{"formula": "Cd6SSe4Te", "sg": "Cm", "case": "neutral vacant cadmium site (site 5 of 6), 36 atoms per supercell, pure elements as reference", "xc": "PBEsol+D3(BJ)", "remark": "doubtful: it includes the strain energy of another functional's geometry", "defect formation enthalpy ΔHf [eV]": 3.27}